* Ti2WRh (110) surface [P4/mmm, No. 123], 4.4-Å-thick slab: HSE calculated band gap 0.00 eV
* magnesium fluorotitanate [R-3, No. 148], Ga atom occupying a Ti lattice site, 1 of 4 replaced: r²SCAN lattice constant a 5.259 Å, lattice constant c 13.36 Å, mean distance from the doped site to its 6 nearest neighbours 1.880 Å
* Pt4Pd5Zn4, (110)-oriented film, slab thickness of about 14 Å, surface indexed in the ordered cell: r²SCAN work function 4.97 eV
* CdIn2SnAs4 [I-42m, No. 121], Pb atom occupying a Sn lattice site, 1 of 4 replaced: HSE calculated gap between filled and empty levels 0.137 eV
* Ta3Mo8 [C2/m, No. 12]: r²SCAN shortest distance between two atoms 2.667 Å
* Ti2Ru2NiAl [P3m1], neutral Ru vacancy (next to 2 Al, 3 Ni, 3 Ru and 6 Ti), 36-atom cell: r2SCAN+rVV10 density of states within about 0.4 eV of the Fermi level 0.692 states/eV per atom
* clinopyroxene MgGeO3 [C2/c], Mo substituting for Mg (site 2 of 2), 12.5% Mo: MS-PBEl (remark: doubtful: the moment doesn't fit the electron count, so bands are partly filled on this k-mesh) net spin moment of the cell 2.963 μB, largest spin moment on one atom 2.503 μB
* TiSi2C3 [Imm2]: r²SCAN calculated band gap 1.27 eV
* TiMoSe3Te [P3m1], S substituting for Se (site 2 of 3), 1 in 12: vdW-DF3-opt2 substitution energy -0.44 eV
* Ti2Ir6B [P4/mmm, No. 123], neutral vacant Ir site (13-fold site), supercell of 36 atoms: r²SCAN mean outward shift of the defect site's first shell of neighbours -0.914 Å, largest shift of a host atom 0.914 Å
* Mg5Rh6Sn (010) surface [Cmmm, No. 65], 19.7-Å-thick slab: HSE calculated band gap 0.00 eV
* Fe7Co [I4/mmm, No. 139]: HSE magnetic moment 2.68 μB/atom